We ran r2SCAN meta-GGA on the Sn 3d core level of Pd2Sn [Pnma] (reference: white tin, in space group 141) and found that its Fermi-referenced EB is 485.28 eV, its binding energy shift ΔEB is 0.38 eV, its core-level shift excluding final-state screening is 0.16 eV and its relaxation contribution to the binding energy shift is 0.22 eV.

We ran r2SCAN meta-GGA on Sn 3d in CuAl2-type FeSn2 (reference: white tin, in space group 141) and found that its Fermi-referenced EB is 485.19 eV, its binding energy shift ΔEB is 0.29 eV, its core-level shift excluding final-state screening is 0.08 eV and its relaxation contribution to the binding energy shift is 0.21 eV.

When the Si 2p core level of Sc2CoSi2 [C2/m] (reference: silicon, in space group 227) is calculated with r2SCAN meta-GGA, the Fermi-referenced EB is 98.19 eV, the binding energy shift ΔEB is -0.60 eV, the core-level shift excluding final-state screening is -0.29 eV and the relaxation contribution to the binding energy shift is -0.31 eV.

We ran HSE06 hybrid DFT on Mg 2p3/2 in Ca1 In3 Mg1 Rh1 [Pmma] and found that its Fermi-referenced EB is 49.30 eV.

We ran r2SCAN meta-GGA on the V 2p core level of TiVN2 [P4/mmm] (reference: vanadium, in space group 229) and found that its Fermi-referenced EB is 512.76 eV, its binding energy shift ΔEB is 0.66 eV, its core-level shift excluding final-state screening is 0.80 eV and its relaxation contribution to the binding energy shift is -0.13 eV.

We ran r2SCAN meta-GGA on Y 3d in Cu2 Ge2 Y1 [I4/mmm] (reference: yttrium, in space group 194) and found that its Fermi-referenced EB is 156.47 eV, its binding energy shift ΔEB is 0.67 eV, its core-level shift excluding final-state screening is 0.43 eV and its relaxation contribution to the binding energy shift is 0.24 eV.

When Sn 3d in Hf2SnC MAX phase [P63/mmc] (reference: white tin, in space group 141) is calculated with r2SCAN meta-GGA, the Fermi-referenced EB is 485.08 eV, the binding energy shift ΔEB is 0.18 eV, the core-level shift excluding final-state screening is 0.06 eV and the relaxation contribution to the binding energy shift is 0.12 eV.

When Pt 4f in In2 Pt3 [P63/mmc] (reference: platinum, in space group 225) is calculated with r2SCAN meta-GGA, the Fermi-referenced EB is 71.42 eV, the binding energy shift ΔEB is 0.35 eV, the core-level shift excluding final-state screening is -0.36 eV and the relaxation contribution to the binding energy shift is 0.71 eV.

When the In 3d5/2 core level of SrIrIn2 [Cmcm] is calculated with HSE06 hybrid DFT, the Fermi-referenced EB is 440.93 eV.

When W 4f7/2 in O2 W1 [P42/mnm] is calculated with r2SCAN+U (remark: The crystal has few states at the Fermi level, so the lifted electron may raise that level in the supercell, and the energy with it. In r2SCAN such crystals' lines lay up to 0.8 eV above those with the electron taken out), the Fermi-referenced EB is 32.71 eV.

When Al 2p3/2 in B20 PdAl is calculated with HSE06 hybrid DFT, the Fermi-referenced EB is 72.69 eV.

We ran r2SCAN meta-GGA on Cu 2p in Ag1 Cu2 Pd8 [C2/m] (reference: copper, in space group 225) and found that its Fermi-referenced EB is 931.66 eV, its binding energy shift ΔEB is -1.04 eV, its core-level shift excluding final-state screening is -1.10 eV and its relaxation contribution to the binding energy shift is 0.06 eV.

We ran r2SCAN meta-GGA on the Fe 2p core level of L10 FePd [P4/mmm] (reference: LaFePO, in space group 129) and found that its Fermi-referenced EB is 707.36 eV, its binding energy shift ΔEB is 0.56 eV, its core-level shift excluding final-state screening is 0.69 eV and its relaxation contribution to the binding energy shift is -0.13 eV.

We ran r2SCAN meta-GGA on Al 2p in tetragonal ZrAl3 (reference: aluminium, in space group 225) and found that its Fermi-referenced EB is 72.38 eV, its binding energy shift ΔEB is -0.32 eV, its core-level shift excluding final-state screening is -0.50 eV and its relaxation contribution to the binding energy shift is 0.18 eV.

We ran r2SCAN meta-GGA on the Ti 2p core level of Ti3MoN4 [Pm-3m] (reference: titanium, in space group 194) and found that its Fermi-referenced EB is 454.77 eV, its binding energy shift ΔEB is 0.97 eV, its core-level shift excluding final-state screening is 1.12 eV and its relaxation contribution to the binding energy shift is -0.15 eV.

When the W 4f core level of hP12-WB2 [P63/mmc] (reference: tungsten, in space group 229) is calculated with r2SCAN meta-GGA, the Fermi-referenced EB is 31.76 eV, the binding energy shift ΔEB is 0.36 eV, the core-level shift excluding final-state screening is 0.48 eV and the relaxation contribution to the binding energy shift is -0.12 eV.

We ran r2SCAN meta-GGA on W 4f in D03 Ta3W (reference: tungsten, in space group 229) and found that its Fermi-referenced EB is 30.40 eV, its binding energy shift ΔEB is -1.00 eV, its core-level shift excluding final-state screening is -0.87 eV and its relaxation contribution to the binding energy shift is -0.13 eV.

When the Ir 4f core level of TiIr [P4/mmm] (reference: iridium, in space group 225) is calculated with r2SCAN meta-GGA, the Fermi-referenced EB is 60.51 eV, the binding energy shift ΔEB is -0.29 eV, the core-level shift excluding final-state screening is -0.43 eV and the relaxation contribution to the binding energy shift is 0.15 eV.

When the Y 3d core level of Y2Mo3Si4 [P21/c] (reference: yttrium, in space group 194) is calculated with r2SCAN meta-GGA, the Fermi-referenced EB is 155.31 eV, the binding energy shift ΔEB is -0.49 eV, the core-level shift excluding final-state screening is -0.98 eV and the relaxation contribution to the binding energy shift is 0.48 eV.

When Sc 2p in Ge1 Sc1 [Cmcm] (reference: scandium, in space group 194) is calculated with r2SCAN meta-GGA, the Fermi-referenced EB is 398.53 eV, the binding energy shift ΔEB is 0.23 eV, the core-level shift excluding final-state screening is 0.11 eV and the relaxation contribution to the binding energy shift is 0.12 eV.

When V 2p in O14 Sr5 V3 [P63/m] (reference: vanadium, in space group 229) is calculated with r2SCAN meta-GGA, the Fermi-referenced EB is 514.94 eV, the binding energy shift ΔEB is 2.84 eV, the core-level shift excluding final-state screening is 1.18 eV and the relaxation contribution to the binding energy shift is 1.66 eV.

We ran r2SCAN meta-GGA on the S 2p core level of Pd3Ag2S [P4132] (reference: 2H-TaS2, in space group 194) and found that its Fermi-referenced EB is 163.18 eV, its binding energy shift ΔEB is 2.37 eV, its core-level shift excluding final-state screening is 2.67 eV and its relaxation contribution to the binding energy shift is -0.31 eV.

When Mg 2p3/2 in Ga1 Mg1 Pd1 Sc1 [F-43m] is calculated with HSE06 hybrid DFT, the Fermi-referenced EB is 49.17 eV.

When the Pt 4f core level of CePt3Al2 [P6/mmm] (reference: platinum, in space group 225) is calculated with r2SCAN meta-GGA, the Fermi-referenced EB is 72.27 eV, the binding energy shift ΔEB is 1.20 eV, the core-level shift excluding final-state screening is 0.60 eV and the relaxation contribution to the binding energy shift is 0.60 eV.

We ran r2SCAN meta-GGA on N 1s in Cr3 N1 Pd1 [P-4m2] (reference: TiN, in space group 225) and found that its Fermi-referenced EB is 396.69 eV, its binding energy shift ΔEB is -0.48 eV, its core-level shift excluding final-state screening is -0.54 eV and its relaxation contribution to the binding energy shift is 0.06 eV.

When Ru 3d in Heusler Ru2MnSi (reference: ruthenium, in space group 194) is calculated with r2SCAN meta-GGA, the Fermi-referenced EB is 279.67 eV, the binding energy shift ΔEB is -0.33 eV, the core-level shift excluding final-state screening is -0.50 eV and the relaxation contribution to the binding energy shift is 0.16 eV.

When P 2p3/2 in WC-type MoP is calculated with HSE06 hybrid DFT, the Fermi-referenced EB is 129.37 eV.

We ran r2SCAN meta-GGA on Pd 3d in Pd17 Se15 [Pm-3m] (reference: palladium, in space group 225) and found that its Fermi-referenced EB is 335.98 eV, its binding energy shift ΔEB is 0.90 eV, its core-level shift excluding final-state screening is 0.44 eV and its relaxation contribution to the binding energy shift is 0.46 eV.

When Al 2p in Al4 C5 Zr2 [R-3m] (reference: aluminium, in space group 225) is calculated with r2SCAN meta-GGA, the Fermi-referenced EB is 71.83 eV, the binding energy shift ΔEB is -0.87 eV, the core-level shift excluding final-state screening is -1.73 eV and the relaxation contribution to the binding energy shift is 0.86 eV.

When Ta 4f in N4 Si1 Ta3 [Pm-3m] (reference: tantalum, in space group 229) is calculated with r2SCAN meta-GGA, the Fermi-referenced EB is 23.95 eV, the binding energy shift ΔEB is 2.35 eV, the core-level shift excluding final-state screening is 2.50 eV and the relaxation contribution to the binding energy shift is -0.15 eV.

When Al 2p in ε-Fe5Al8 (reference: aluminium, in space group 225) is calculated with r2SCAN meta-GGA, the Fermi-referenced EB is 72.44 eV, the binding energy shift ΔEB is -0.26 eV, the core-level shift excluding final-state screening is -0.53 eV and the relaxation contribution to the binding energy shift is 0.27 eV.

We ran r2SCAN meta-GGA on Ca 2p in Ca2 Sn9 Sr1 [P4/mmm] (reference: calcium, in space group 225) and found that its Fermi-referenced EB is 345.60 eV, its binding energy shift ΔEB is -0.60 eV, its core-level shift excluding final-state screening is -0.83 eV and its relaxation contribution to the binding energy shift is 0.23 eV.